First-principles data

According to r2SCAN-D4/SMD//B3LYP-D4, Ge-H scission by F⁻(aq) (SiGe model cluster: Ge(SiH3)3-H) (1 M etchant, +3 explicit H2O, direct reaction, no adduct formed) (remark: this method missed its lab check) has a Gibbs free energy of the reactant complex relative to the separated reactants at 25 °C of 36.5 kJ mol⁻¹, a Gibbs energy of the first transition state relative to the separated reactants (Ge-F forms, Ge-O forms and Ge-H breaks, 25 °C) of 179.0 kJ/mol, a Gibbs free energy of the intermediate (bond cleaved, new group on the central atom) relative to the separated reactants at 25 °C of 175.0 kJ mol⁻¹, a ΔG of TS2 vs. separated reactants (H transfer, 25 °C) of 169.9 kJ mol⁻¹ and a Gibbs energy ΔG of the post-reactive complex relative to the reactants at infinite separation (25 °C) of 59.7 kJ mol⁻¹.
At the LC-ωPBE-D3(BJ)/SMD//B3LYP-D4 level, the aqueous cleavage of the Ge-H bond of Ge(GeH3)2(SiH3)-H (a cluster model of SiGe) by F⁻ (3 further explicit waters, etchant at 1 mol/L, direct path with no adduct) (remark: this method missed its lab check) shows a Gibbs free energy of the reactant complex relative to the separated reactants at 25 °C of 33.9 kJ mol⁻¹, a ΔG(separated reactants → TS) at 25 °C for Ge–H rupture accompanied by Ge–F formation and H transfer of 182.0 kJ mol⁻¹ and a Gibbs energy ΔG of the post-reactive complex relative to the reactants at infinite separation (25 °C) of 78.5 kJ mol⁻¹.
At the LC-ωPBE-D3(BJ)/SMD//B3LYP-D4 level, the aqueous-phase scission of the Si-O linkage by HF in the Si(OSiH3)(CH3)2-OSiH3 cluster representing a low-κ SiCOH dielectric (1 M etchant, 3 more waters treated explicitly, associative channel) (remark: this method missed its lab check) shows a Gibbs free energy of the reactant complex relative to the separated reactants at 25 °C of 27.5 kJ mol⁻¹, a Gibbs activation energy ΔG‡ of TS1 measured from the separate reactants (2 H transfers with formation of the Si-F bond, 25 °C) of 90.5 kJ mol⁻¹, a ΔG_IM relative to the sum of the isolated reactants (adduct intermediate, T = 25 °C) of 84.4 kJ mol⁻¹, a free energy at 25 °C of the transition state TS2 for Si–O cleavage with 2-fold H transfer relative to the reactants at infinite separation of 90.1 kJ mol⁻¹ and a Gibbs energy ΔG of the post-reactive complex relative to the reactants at infinite separation (25 °C) of 26.7 kJ mol⁻¹.
At the PBE0-D3(BJ)/SMD//B3LYP-D4 level, the aqueous cleavage of the Ge-Ge bond of GeH3-GeH3 (a cluster model of germanium) by F⁻ (1 M etchant, +3 explicit H2O, direct reaction, no adduct formed) (remark: this method missed its lab check) shows a Gibbs free energy of the reactant complex relative to the separated reactants at 25 °C of 30.9 kJ mol⁻¹, a Gibbs energy of the first intermediate relative to the separated reactants (with the bond broken and a new group on the center, 25 °C) of 136.7 kJ/mol, a relative Gibbs energy ΔG of INT2 (bond cleaved, incoming group bound to the central atom, 25 °C, separated reactants as zero) of 138.3 kJ mol⁻¹, a ΔG‡ for H transfer via TS3 measured from the separated reactants at 25 °C of 152.5 kJ mol⁻¹ and a Gibbs energy ΔG of the post-reactive complex relative to the reactants at infinite separation (25 °C) of 71.3 kJ mol⁻¹.
At the r2SCAN-D4/SMD//B3LYP-D4 level, Ge–H bond cleavage by F⁻ in the germanium cluster model GeH(GeH3)2–H in aqueous solution (no further explicit waters, etchant at 1 mol/L, direct path with no adduct) (remark: this method missed its lab check; with so few waters the separated reactants lie too high, so the etchant seems too reactive) shows a Gibbs free energy of the reactant complex relative to the separated reactants at 25 °C of 14.1 kJ mol⁻¹ and a Gibbs energy ΔG of the post-reactive complex relative to the reactants at infinite separation (25 °C) of 110.8 kJ mol⁻¹.
At the r2SCAN-D4/SMD//B3LYP-D4 level, the aqueous oxidation of the Si-Si bond of Si(BH3⁻)(SiH3)(OH)-SiH3 (a cluster model of silicon with boron) by HO2⁻ (3 extra explicit H2O, [etchant] = 1 M, multistep oxidation pathway) (remark: this method missed its lab check; continuum solvation is poor at so high a charge) shows a Gibbs free energy of the reactant complex relative to the separated reactants at 25 °C of 9.4 kJ mol⁻¹, a free energy of the Si–O bond-forming transition state TS1 relative to the isolated reactants at 25 °C of 33.7 kJ mol⁻¹, a Gibbs energy of the uncleaved intermediate referenced to infinitely separated reactants at 25 °C of 28.7 kJ mol⁻¹, a ΔG(isolated reactants → TS2) at 25 °C (Si-O forms while Si-Si and O-O break in TS2) of 22.6 kJ mol⁻¹ and a Gibbs energy ΔG of the post-reactive complex relative to the reactants at infinite separation (25 °C) of -499.7 kJ mol⁻¹.
According to ωB97M-V/C-PCM//B3LYP-D4, the aqueous cleavage of the Sn-O bond of Sn(OH)3-OSn(OH)3 (a cluster model of SnO2) by oxalic acid (3 additional explicit water molecules, 1 M etchant, pathway in which the metal first binds the incoming group) (remark: this method missed its lab check; includes the metal's uptake of water; the metal may hold too few waters; forms with a further bridge, which can be much lower, were left out) has a Gibbs free energy of the reactant complex relative to the separated reactants at 25 °C of -36.8 kJ mol⁻¹, an activation free energy ΔG‡ from the isolated reactants to TS1 at 25 °C (H transfer with formation of the Sn-O bond) of -30.7 kJ mol⁻¹, a free-energy difference at 25 °C (first intermediate, with the bond intact and a non-water entering group attached to the metal, minus separated reactants) of -84.1 kJ mol⁻¹, a ΔG of TS2 vs. separated reactants (H transfer, 25 °C) of -66.5 kJ mol⁻¹, a Gibbs free energy change at 25 °C from the separated reactants to the second intermediate, with the bond intact and a new non-water ligand on the metal center of -58.4 kJ mol⁻¹ and a ΔG(TS3, Sn–O formation) vs. separated reactants at 25 °C of -55.2 kJ mol⁻¹.
At the PBE0-D3(BJ)/SMD//B3LYP-D4 level, the aqueous cleavage of the Si-N bond of SiH(OH)2-NHSiH3 (a cluster model of silicon nitride) by water (3 further explicit waters, in pure water, direct path with no adduct) (remark: this method missed its lab check) shows a Gibbs free energy of the reactant complex relative to the separated reactants at 25 °C of 10.0 kJ mol⁻¹, a ΔG‡ relative to separated reactants (Si–O forming, Si–N breaking, 3 H transfers, 25 °C) of 79.3 kJ mol⁻¹ and a Gibbs energy ΔG of the post-reactive complex relative to the reactants at infinite separation (25 °C) of -21.0 kJ mol⁻¹.
According to DLPNO-CCSD(T)/CBS//B3LYP-D4 plus ωB97M-V/SMD solvation, the Si–C bond-breaking reaction of Si(OH)2F-CH2SiH3 (a cluster modeling SiC or SiCO) with HF2⁻ in water (1 M etchant, 3 more waters treated explicitly, associative channel) (remark: this method missed its lab check) has a Gibbs free energy of the reactant complex relative to the separated reactants at 25 °C of 13.1 kJ mol⁻¹, an activation free energy ΔG‡ from the isolated reactants to TS1 at 25 °C (H transfer with formation of the Si-F bond) of 68.9 kJ mol⁻¹, a ΔG_IM relative to the sum of the isolated reactants (adduct intermediate, T = 25 °C) of 26.6 kJ mol⁻¹, a ΔG of TS2 vs. separated reactants (Si–C cleavage + H transfer, 25 °C) of 142.0 kJ mol⁻¹ and a Gibbs energy ΔG of the post-reactive complex relative to the reactants at infinite separation (25 °C) of -99.3 kJ mol⁻¹.
According to ωB97M-V/C-PCM//B3LYP-D4, the cleavage of the Ti–O bond by H2O2 (O–O bond retained) in water for the Ti(OH)2F-OTi(OH)3 cluster model of TiO2 (3 additional explicit water molecules, 1 M etchant, pathway in which the metal first binds the incoming group) (remark: this method missed its lab check; includes the metal's uptake of water; the metal may hold too few waters; forms with a further bridge, which can be much lower, were left out) has a Gibbs free energy of the reactant complex relative to the separated reactants at 25 °C of 11.8 kJ mol⁻¹, a free energy of the Ti–O bond-forming transition state TS1 relative to the isolated reactants at 25 °C of 8.0 kJ mol⁻¹, a free-energy difference at 25 °C (first intermediate, with the bond intact and a non-water entering group attached to the metal, minus separated reactants) of -2.8 kJ mol⁻¹, a ΔG of TS2 vs. separated reactants (H transfer, 25 °C) of 10.5 kJ mol⁻¹, a Gibbs free energy change at 25 °C from the separated reactants to the second intermediate, with the bond intact and a new non-water ligand on the metal center of -4.1 kJ mol⁻¹ and a free energy of intermediate 3 with respect to the isolated reactants at 25 °C (bond not yet cleaved, metal bearing a new group other than water) of -56.4 kJ mol⁻¹.
According to LC-ωPBE-D3(BJ)/SMD//B3LYP-D4, acid attack by aqueous H3O⁺ on the silicon nitride model cluster Si(NH2)(OH)2-NHSiH3 with hydrolysis of its Si–N bond (1 M etchant, 3 more waters treated explicitly, associative channel) (remark: this method missed its lab check) has a Gibbs free energy of the reactant complex relative to the separated reactants at 25 °C of -9.4 kJ mol⁻¹, a free energy of the Si–O bond-forming transition state TS1 relative to the isolated reactants at 25 °C of 10.1 kJ mol⁻¹, a Gibbs free energy at 25 °C of adduct intermediate Int1 referenced to the infinitely separated reactants of -8.1 kJ mol⁻¹, a G_rel of intermediate 2 (adduct, 25 °C, reference: reactants at infinite separation) of 6.0 kJ mol⁻¹, a ΔG‡ for H transfer via TS3 measured from the separated reactants at 25 °C of 2.8 kJ mol⁻¹ and a Gibbs free energy of the third intermediate (adduct) relative to the separated reactants at 25 °C of -39.3 kJ mol⁻¹.
At the r2SCAN-D4/SMD//B3LYP-D4 level, Si–O bond cleavage in Si(OSiH3)(OH)2-OSiH3 (SiO2 cluster model) by HF with H3PO4 in aqueous solution (associative mechanism, 3 additional explicit waters, preformed etchant complex at 1 mol/L) (remark: this method missed its lab check) shows a Gibbs free energy of the reactant complex relative to the separated reactants at 25 °C of 17.9 kJ mol⁻¹, an activation free energy ΔG‡ from the isolated reactants to TS1 at 25 °C (H transfer with formation of the Si-F bond) of 53.4 kJ mol⁻¹, a Gibbs free energy at 25 °C of adduct intermediate Int1 referenced to the infinitely separated reactants of 39.4 kJ mol⁻¹, a G_rel of intermediate 2 (adduct, 25 °C, reference: reactants at infinite separation) of 39.2 kJ mol⁻¹, a relative Gibbs energy of TS3 (Si-O scission, 25 °C, separated reactants = 0) of 45.0 kJ mol⁻¹ and a Gibbs energy ΔG of the post-reactive complex relative to the reactants at infinite separation (25 °C) of 16.4 kJ mol⁻¹.
At the ωB97M-V/SMD//B3LYP-D4 level, the oxidation of the SiGe model compound Ge(SiH3)3–H at the Ge–H bond with HO2⁻ in aqueous solution (one-step oxidation, [etchant] = 1 M, 3 extra explicit H2O) (remark: this method missed its lab check) shows a Gibbs free energy of the reactant complex relative to the separated reactants at 25 °C of 23.7 kJ mol⁻¹ and a Gibbs energy ΔG of the post-reactive complex relative to the reactants at infinite separation (25 °C) of -325.4 kJ mol⁻¹.
At the ωB97M-V/SMD//B3LYP-D4 level, the aqueous cleavage of the In-O bond of In(OH)2(H2O)-OZn(OH)(H2O)2 (a cluster model of an oxide of In, Ga, Zn or Sn, such as IGZO or ITO) by F⁻ (3 additional explicit water molecules, 1 M etchant, pathway in which the metal first binds the incoming group) (remark: this method missed its lab check; includes the metal's uptake of water; the metal may hold too few waters; forms with a further bridge, which can be much lower, were left out) shows a Gibbs free energy of the reactant complex relative to the separated reactants at 25 °C of 0.6 kJ mol⁻¹, a free energy of the In–F bond-forming transition state TS1 relative to the isolated reactants at 25 °C of 25.5 kJ mol⁻¹, a relative free energy of the pre-cleavage intermediate carrying a new non-aqua ligand on the metal (25 °C, sum of isolated reactants set to zero) of -4.5 kJ mol⁻¹, a free energy of the second transition state (In–O bond breaking) relative to the isolated reactants at 25 °C of 33.3 kJ mol⁻¹ and a Gibbs energy ΔG of the post-reactive complex relative to the reactants at infinite separation (25 °C) of 5.9 kJ mol⁻¹.
According to ωB97M-V/C-PCM//B3LYP-D4, the aqueous oxidation of the Ge-H bond of Ge(GeH3)2(SiH3)-H (a cluster model of SiGe) by H2O2 (3 further explicit waters, etchant at 1 mol/L, one-step oxidation) (remark: this method missed its lab check) has a Gibbs free energy of the reactant complex relative to the separated reactants at 25 °C of 45.5 kJ mol⁻¹ and a Gibbs energy ΔG of the post-reactive complex relative to the reactants at infinite separation (25 °C) of -321.1 kJ mol⁻¹.
According to r2SCAN-D4/SMD//B3LYP-D4, aqueous Si-C bond breaking with water as the reactant (SiF3-CH2SiH3 cluster for SiC or SiCO) (associative pathway in pure water, 3 extra explicit H2O) (remark: this method missed its lab check) has a Gibbs free energy of the reactant complex relative to the separated reactants at 25 °C of 18.0 kJ mol⁻¹, a free energy of the Si–O bond-forming transition state TS1 relative to the isolated reactants at 25 °C of 32.4 kJ mol⁻¹, a Gibbs free energy at 25 °C of adduct intermediate Int1 referenced to the infinitely separated reactants of 17.9 kJ mol⁻¹, a ΔG of TS2 vs. separated reactants (H transfer, 25 °C) of 18.6 kJ mol⁻¹, a G_rel of intermediate 2 (adduct, 25 °C, reference: reactants at infinite separation) of 17.2 kJ mol⁻¹ and a Gibbs energy of the third transition state relative to the separated reactants (Si-C breaks and H transfer, 25 °C) of 131.9 kJ/mol.